First-principles data

Calculations on tetragonal Ba<sub>2</sub>MgIn<sub>3</sub>Ge<sub>4</sub> (barium magnesium indium germanide) (P-4m2) with r2SCAN meta-GGA yield a mean atomic volume of 26.6 Å3/atom.
With r2SCAN+U, we obtain for MgCoMnO4 (P2/m) a mean atomic volume of 10.5 Å3/atom.
Calculations on orthorhombic Sr<sub>3</sub>Al<sub>2</sub>As<sub>4</sub> (strontium aluminum arsenide) (Pnnm) with r2SCAN+rVV10 yield a mean atomic volume of 26.9 Å3/atom.
With r2SCAN+rVV10, we obtain for monoclinic IrHBr<sub>4</sub> (C2/c) a mean atomic volume of 27.3 Å3/atom.
With r2SCAN meta-GGA, we obtain for ScRuPtIn (F-43m) a mean atomic volume of 16.7 Å3/atom.
Calculations on orthorhombic intermetallic V<sub>2</sub>Ru<sub>5</sub>Ir (Amm2) with r2SCAN meta-GGA yield a mean atomic volume of 13.5 Å3/atom.
Calculations on rhombohedral intermetallic Sr<sub>3</sub>LaPt<sub>8</sub> (R3m) with r2SCAN meta-GGA yield a mean atomic volume of 19.9 Å3/atom.
Calculations on monoclinic Sc<sub>2</sub>PdPtSb<sub>2</sub> (scandium palladium platinum antimonide) (Pm) with r2SCAN meta-GGA yield a mean atomic volume of 21.3 Å3/atom.
With r2SCAN+rVV10, we obtain for trigonal CaPbCdCl<sub>6</sub> (calcium lead cadmium chloride) (P-31c) a mean atomic volume of 27.8 Å3/atom.
Calculations on K2TiPoS2 (Cmcm) with r2SCAN+rVV10 yield a mean atomic volume of 28.8 Å3/atom.
With r2SCAN+rVV10, we obtain for trigonal Ag<sub>3</sub>Br<sub>2</sub>Cl (P3m1) a mean atomic volume of 28.4 Å3/atom.
With r2SCAN meta-GGA, we obtain for Rh2Pd3 (R-3m) a mean atomic volume of 14.4 Å3/atom.